Compound	System	Theory	Remark	Result
a free-standing (001) film of 6 cation layers cut from polar orthorhombic (Pca21) HfO2	polar axis c, with 1 × (Cl⁻ added on the positive face and H⁺ added on the negative face) per 26 Å² cell	r²SCAN+rVV10	not checked against measurements; rough, as the bare film leaves this phase	reaction energy relative to the bare film per pair of charges added to the surfaces, with uptake of HCl (negative if favorable) -1.424 eV
substrate-free ZrO₂ film 4 cation layers thick, cut parallel to the (110) plane of the tetragonal P42/nmc crystal	indexed with a = 3.6 Å, b = 3.6 Å, c = 5.2 Å, coverage of 2 H₂O per 26 Å² on each surface	one-shot HSE06 on r²SCAN+rVV10 orbitals and geometries	the same calculation in r2SCAN+rVV10 missed its lab check; the bare film was held to its symmetry	adsorption energy per H₂O relative to the bare film (negative if favorable) -1.749 eV
a free-standing (001) film of 6 cation layers cut from polar orthorhombic (Pca21) Hf0.5Zr0.5O2	polar axis c, Hf and Zr in alternate planes, at -3% biaxial strain, with 1 × (OH⁻ added on the positive face and H⁺ added on the negative face) per 25 Å² cell	LDA on r²SCAN+rVV10 geometries	not checked against measurements; rough, as the bare film leaves this phase	reaction energy relative to the bare film per pair of charges added to the surfaces, with uptake of H₂O (negative if favorable) -1.380 eV